Task: estimate the vdW-DF2 result for AlCuO2 (R3m) (remark: doubtful: it relaxed to a cell whose proportions differ from the given one's by over 8%).
Answer: density of states within about 0.2 eV of the Fermi level 0.554 states/eV per atom and mean Fermi velocity 0.908 10⁵ m/s

Q: What does GGA-PBEsol give for HfBe2 (P6/mmm) (+1.5% uniaxial strain along [11-20])?
A: The density of states within about 0.2 eV of the Fermi level is 0.550 states/eV per atom, the mean Fermi velocity is 4.786 10⁵ m/s, the energy relative to the unstrained cell is 2.002 meV/atom and the uniaxial stress, positive in tension is 3.382 GPa.

Q: What does LDA (VWN) give for MnNb7 (I4/mmm)?
A: The density of states within about 0.2 eV of the Fermi level is 1.031 states/eV per atom.

Q: What does DFT-LDA give for Pd2Si (P6_3/mmc) (at 10 GPa)?
A: The density of states within about 0.2 eV of the Fermi level is 0.429 states/eV per atom.